Task: estimate the PET-OMAD-S (machine-learned potential) result for Zn2LiNaK2Se4 (C222).
Answer: volume 23.8 Å³ per atom

Task: estimate the vdW-DF-cx result for Th3Te3H3IBr2 (Cm) (remark: doubtful: it includes the strain energy of another functional's geometry).
Answer: formation energy from the elements -1.27 eV/atom

Task: estimate the optB88-vdW result for Bi2S2Se (Immm).
Answer: direction-averaged hole mass m_h (harmonic mean) 0.373 m₀

Task: estimate the PBEsol result for zinc-blende AlAs (F-43m) (+3% uniaxial strain along [110]).
Answer: total energy per atom referenced to zero strain 6.388 meV per atom and uniaxial stress (tension positive) 2.952 GPa

Q: What does HSE06 give for SnCsO6I (P312)?
A: The calculated band-gap energy is 4.27 eV.

Q: What does vdW-DF3-opt1 give for Pt3TeS2Se3 (Cm)?
A: The electronic density of states near the Fermi level (within about 0.2 eV) is 0.179 states/eV per atom.

Q: What does r2SCAN give for Na4Cl3Br (Pm-3m)?
A: The mean high-frequency relative permittivity is 2.487, the n_avg (long-wavelength limit, mean over directions) is 1.577 and the linear birefringence (e-ray index minus o-ray index) is 0.000.

Task: estimate the SevenNet-l3i5 (machine-learned potential) result for InGa3AlN5 (R3m) (remark: without LO-TO splitting).
Answer: highest-frequency Γ mode without LO–TO splitting 734 cm-1